{"formula": "GaAlSe3", "sg": "Cmc21", "xc": "LDA", "electron effective mass m* [m_e]": 0.35}
{"formula": "wurtz-stannite AgCd₂GaSe₄", "sg": "Pmn2₁, No. 31", "xc": "GGA-PBEsol", "electron effective mass m* [m_e]": 0.05}
{"formula": "TaVPd2Al2", "sg": "P-4m2", "xc": "HSEsol+SOC", "remark": "doubtful", "electron effective mass m* [m_e]": 0.25}
{"formula": "trigonal Na₂TeO₃", "sg": "P321, No. 150", "xc": "r²SCAN", "electron effective mass m* [m_e]": 1.07}
{"formula": "cubic Cs₂HgGeCl₆", "sg": "Fm-3m, No. 225", "xc": "HSE12", "electron effective mass m* [m_e]": 0.25}
{"formula": "rhombohedral ZnIn₄P₄S", "sg": "R3m, No. 160", "xc": "LDA", "electron effective mass m* [m_e]": 0.05}
{"formula": "monoclinic MoTeSe", "sg": "Cm, No. 8", "xc": "r2SCAN+SOC", "remark": "doubtful", "electron effective mass m* [m_e]": 0.65}
{"formula": "orthorhombic Cd₂GaPN₄", "sg": "Pmn2₁, No. 31", "xc": "HSE", "electron effective mass m* [m_e]": 0.27}
{"formula": "La2NbVO8", "sg": "I-4m2", "xc": "PBEsol+U", "electron effective mass m* [m_e]": 1.25}
{"formula": "Rb2ZrCl4Br2", "sg": "I4/mmm", "xc": "GAM", "remark": "doubtful", "electron effective mass m* [m_e]": 2.13}
{"formula": "hexagonal ScSeH", "sg": "P-6m2, No. 187", "xc": "r²SCAN", "electron effective mass m* [m_e]": 0.29}
{"formula": "CuGa3P2Se2", "sg": "P-4m2", "xc": "r2SCAN+rVV10", "electron effective mass m* [m_e]": 0.11}